We ran DFT-r2SCAN on the (112) face of Pd2PrSi2 (No. 139) and found that its surface energy per unit area is 1.36 J/m². We ran r2SCAN+rVV10 on C2/c BiO2 (11-1) on Fm-3m RbH (110) and found that its work of separation W_sep is 0.995 J/m², its d_min (film–substrate) is 1.86 Å and its interface dipole (ID) is 1.62 eV. We ran r2SCAN+rVV10 with HSE06 band edges on 1L-MoSe2 in contact with NiSi2 (111) (remark: this method failed a lab check: a barrier's change between two contacts, against spectra) and found that its n-type SBH is 0.710 eV and its p-type SBH is 1.09 eV. When R-3m KPrS2 (10-11) on I-42d CuInS2 (110) is calculated with r2SCAN+rVV10, the work of separation W_sep is 0.549 J/m², the d_min (film–substrate) is 2.34 Å and the interface dipole (ID) is -1.40 eV. When monolayer Bi2Se3 on graphite is calculated with r2SCAN+rVV10 with HSE06 band edges (remark: this method failed a lab check: a barrier's change between two contacts, against spectra), the p-type SBH is 1.52 eV. When the Pm-3m YPt3 (110)/Imma BaPbO3 (001) interface is calculated with r2SCAN+rVV10 with HSE06 band edges (remark: this method failed a lab check: a barrier's change between two metals on one substrate), the n-type SBH is -0.886 eV and the p-type SBH is 1.40 eV. We ran DFT-r2SCAN on GeNbZr (No. 139) and found that its mean atomic volume is 18.6 Å³/atom. We ran r2SCAN+rVV10 with HSE06 band edges on Fm-3m TiC(100) on P3221 CaIr2P2(10-10) (remark: this method failed a lab check: a barrier's change between two metals on one substrate) and found that its n-type SBH is 0.525 eV and its p-type SBH is 0.146 eV.